{"formula": "(0001)-oriented β-Si3N4 covered by NH2 and NH species at respective areal densities of 6.0 and 6.0 per nm²", "case": "etch step (*N)2(*NH)Zr(NH2) + HF(g) + H2O(g) → (*N)2(*NH)ZrF + H2O(g) + NH3(g) (HF replacing NH2, with H2O as the proton's relay; Zr in place of the reacting Si atom; the site also has a dative bond to *NH), computational cell spanning 1.50 nm² in the surface plane", "xc": "rev-vdW-DF2//r2SCAN+rVV10", "remark": "r2SCAN+rVV10 missed its lab check on barriers; a barrierless path may exist; a higher saddle may lie on the way; the saddle covers only a later part of the step; the saddle may be that of another motion", "energy barrier measured from an intermediate state [eV]": 0.31, "TS energy relative to isolated reactants [eV]": -2.11, "effective barrier (largest energy rise from an earlier to a later state along the pathway, including desorption) [eV]": 1.04}
{"formula": "amorphous Ga-Zn oxide (Ga:Zn = 1:1)", "case": "Zn atom (bonded to 4 O at 1.94 to 2.14 Å) (the lower in coupling of 2 such), defect-free, quenched sample 4", "xc": "LAK on r2SCAN geometries", "remark": "such values missed their lab check; a learned potential made the glass", "QCC C_Q for Zn-67 [MHz]": 18.3}
{"formula": "second transition state in the aqueous cleavage of the Si-O bond of Si-OH at a bridgehead of the cage Si(OSiH2O)3SiH (a cluster model of SiO2) by water (helped by H3PO4)", "case": "3 further explicit waters, etchant at 1 mol/L, associative path; at this point: Si-O breaks and 2 H transfers", "xc": "ωB97M-V/SMD//B3LYP-D4", "Si(central)–O(leaving) Wiberg index": 0.50, "central Si atomic charge (IAO) [e]": 1.88, "q_IAO(leaving O) [e]": -0.80}
{"formula": "(101) surface of α-cristobalite SiO2 with a single-silanol density of 4.9 nm⁻²", "case": "C atom (in C4H13MoN2O; bonded to 3 H and N; one of 4 alike) of the adsorbed product of the step O-Mo(NMe2)3* + H2O → O-Mo(NMe2)2(OH)* + HNMe2 (earlier: Mo(NMe2)4 binds at O-H and loses NMe2 as HNMe2), θ = 0.61 nm⁻²", "xc": "HSE06 ΔSCF on r2SCAN+rVV10 geometries", "remark": "its lab check passed, but had no case like this; not fully relaxed in its magnetic state; the product may have lower forms", "C 1s binding energy (referenced to the vacuum level of the adsorbate-free surface, calibrated to one measured line) [eV]": 291.06}
{"formula": "aluminium antimonide", "sg": "#216", "case": "cleavage on the (111) plane, cleavage between adjacent Al and Sb planes spaced 2.67 Å apart", "xc": "r2SCAN", "dangling-bond density of the as-cut surface [per nm²]": 6.1, "P-wave modulus perpendicular to the plane [GPa]": 111}
{"formula": "alpha-aluminum(III) oxide", "case": "pair made of substitutional Mg on the Al site and substitutional Zn on the Al site, charge 0, spin 1, about C1 symmetry, nucleus: O with 3 Al at 1.86 to 1.95 Å and 1 Zn at 2.07 Å, 2.55 Å from the atom with the most spin", "xc": "DD-PBE0 on HSE06 geometries", "remark": "the sign means little, as η is near 1", "¹⁷O quadrupole coupling constant [MHz]": -2.52}
{"formula": "Ga-Zn-O in the amorphous phase (Ga:Zn at. ratio 1:2)", "case": "O atom (bonded to 1 Ga and 2 Zn; 3.96 Å from the defect) at interstitial H (charge -1; as a hydroxyl; nearest metals Zn at 2.2 Å, Zn at 2.4 Å, Zn at 2.4 Å, Zn at 2.5 Å and Zn at 2.6 Å)", "xc": "HSE06 on r2SCAN geometries", "remark": "such values missed their lab check; a learned potential made the glass; metals trap two of the electrons, and in HSE06 such forms are almost never as stable as charge +1; includes a lasting rearrangement of the glass", "C_Q(¹⁷O) [MHz]": 4.32}
{"formula": "In-Ga-O in the amorphous phase (In:Ga at. ratio 1:2)", "case": "O atom (bonded to 3 In and 1 Ga; 3.40 Å from the defect) at an O vacancy (charge 0; the missing O was bonded to 2 In and 1 Ga; nearest metals In at 1.8 Å, Ga at 1.8 Å, In at 2.5 Å, Ga at 3.6 Å and Ga at 3.6 Å)", "xc": "LAK on r2SCAN geometries", "remark": "such values missed their lab check; a learned potential made the glass", "C_Q(¹⁷O) [MHz]": 1.59}
{"formula": "tin-doped InSb (F-43m) with a dopant concentration of 4.5×10²⁰ atoms/cm³ (3.12% of the antimony replaced)", "case": "neutral dopants in a periodic supercell, lattice constants fixed at the undoped r2SCAN+rVV10 values, without SOC", "xc": "LAK on r2SCAN geometries", "remark": "not checked against measurements", "height of the valence-band maximum (VBM) above the Fermi energy [eV]": 0.188, "E_CBM − EF [eV]": 0.501}
{"formula": "hydroxylated hexagonal La2O3(0001) with a surface OH concentration of 10.0 × 10¹⁴ cm⁻²", "case": "Cl atom (in Cl5Si2; bonded to Si) of the adsorbed product of the step O-H* + Si2Cl6 → O-Si(SiCl3)Cl2* + HCl (SiCl3 = trichlorosilyl), θ = 0.83 nm⁻²", "xc": "HSE06 ΔSCF on r2SCAN+rVV10 geometries", "remark": "not checked against measurements; one of several forms of this termination; the surface is metastable, as it has a lower form; the product may have lower forms; a little less sure, as it converged slowly", "Cl 2p3/2 XPS chemical shift referenced to the Cl atom bonded to Si in the free Si2Cl6 molecule [eV]": -4.59}
{"formula": "elementary step CH2OH* + * → HCHO* + H* on Ir(100)", "xc": "harmonic transition-state theory on rev-vdW-DF2", "remark": "this method missed its lab check on barriers", "log10 k_fwd (s⁻¹) at 200 °C": 8.9, "log10 k_fwd (s⁻¹) at 300 °C": 9.6, "log10 k_fwd (s⁻¹) at 400 °C": 10.1, "log₁₀(k_−1/s⁻¹), reverse step, per site with θ = 1 for each reacting adsorbate, T = 300 °C": 5.0}
{"formula": "rutile tin(IV) oxide", "sg": "#136", "case": "pair made of substitutional F on the O site and substitutional Zn on the Sn site, global-minimum configuration found for each charge state", "xc": "HSE06", "remark": "the supercell may bias an open shell's anisotropy; not checked against measurements", "biaxial strain coefficient of the formation energy, (001) plane, tensile strain positive, charge state q = 0 [meV/%]": -57, "strain coefficient of the formation energy for uniaxial stress along [100], tension positive, charge state q = 0 [meV/%]": -12}